First-principles data

Task: estimate the r2SCAN, without spin-orbit coupling, over all directions result for Mg$_2$Si$_5$N$_8$ (space group Cc, #9).
Answer: CBM effective mass 0.44 mₑ

Q: What does r2SCAN give for Cu$_2$HgSiS$_4$ (space group Pmn2$_1$, #31)?
A: The CBM effective mass is 0.25 mₑ.

Task: estimate the r2SCAN+U+rVV10, without spin-orbit coupling, over all directions result for Li$_2$NiO$_3$ (space group C2/m, #12).
Answer: CBM effective mass 1.91 mₑ

Task: estimate the r2SCAN, without spin-orbit coupling, over all directions result for MgCd4O5 (space group P3m1).
Answer: CBM effective mass 0.18 mₑ

Task: estimate the r2SCAN, over all directions result for Sr$_2$Bi$_2$Te$_5$ (space group P-3m1, #164).
Answer: CBM effective mass 0.28 mₑ

Task: estimate the r2SCAN+rVV10 result for NaAlO$_2$ (space group Pna2$_1$, #33).
Answer: CBM effective mass 0.44 mₑ

Q: What does r2SCAN give for ilmenite-type ZnSnO$_3$?
A: The CBM effective mass is 0.22 mₑ.

Task: estimate the HSE06 with spin-orbit coupling where it matters, over all directions result for ordered Mg$_{0.75}$Hg$_{0.25}$O (space group Pmn2$_1$, #31).
Answer: CBM effective mass 0.35 mₑ

Q: What does HSE06 with spin-orbit coupling where it matters, over all directions give for olivine-type BeAl$_2$O$_4$?
A: The CBM effective mass is 0.43 mₑ.

Task: estimate the HSE06 with spin-orbit coupling where it matters, over all directions result for alpha-AlAsO$_4$.
Answer: CBM effective mass 0.50 mₑ

Q: What does r2SCAN+rVV10 give for Pr$_3$NSe$_3$ (space group Pnma, #62)?
A: The CBM effective mass is 0.53 mₑ.

Task: estimate the HSE06 with spin-orbit coupling where it matters, over all directions result for double perovskite Ba$_2$InTaO$_6$.
Answer: CBM effective mass 3.15 mₑ